crystal & symmetry & system & theory & E$_{g}$ (G0W0/r2SCAN) [eV] & minimum spin-conserving direct band gap (r2SCAN+G0W0) [eV] & CBM spin splitting (G0W0, r²SCAN starting point) [eV] & valence band edge spin splitting (G0W0 on r2SCAN) [eV] \\
\hline
copper titanate & P$\bar{1}$ & start: r²SCAN & G0W0@r2SCAN & 2.51 & 2.65 & 0.00 & 0.00 \\
nickel tellurite & P6$_{3}$ & start: r²SCAN & G0W0@r2SCAN & 4.17 & 4.26 & 0.00 & 0.00 \\
VF4 & P21/c & start: r²SCAN & G0W0@r2SCAN & 3.97 & 4.02 & 0.00 & 0.00 \\
MnCrHfO$_{7}$ & P$\bar{3}$ & start: r²SCAN & G0W0@r2SCAN & 3.73 & 3.79 & 0.06 & 0.49 \\